DFT results

| Crystal | System | Theory | Remark | Result |
|---|---|---|---|---|
| (111)-oriented silicon with H termination (1 H per surface Si) | reaction Si-H* + ZrCl4 → Si-ZrCl3* + HCl (ligand exchange on a hydrogen-ended surface), periodic cell with a 1.15 nm² cross section | r2SCAN+rVV10 | so low a frequency is only rough | lower bound on the magnitude of the TS imaginary frequency 148 cm^-1 |
| the gas-phase ion-pair formation e⁻ + N2H → N2⁺ + H⁻ + e⁻ | parent molecule: diazenyl radical | CCSD(T)//ωB97X-D3(BJ) | not checked against measurements; the neutral has a lower form | minimum energy thermochemically required for the reaction at 0 K 14.43 eV |